Calculated properties

ZnZr2N [No. 166]; GGA-PBEsol; elastic Debye temperature 389.6 K
MoGeO2 [No. 12]; rVV10; elastic Debye temperature 460.4 K
Al5N4P [No. 44]; PET-OMAD-S (machine-learned potential); elastic Debye temperature 781.6 K
Li2LaBiS4 [P2/m]; PET-MAD-S 1.6+D3(BJ) (machine-learned potential); elastic Debye temperature 277.0 K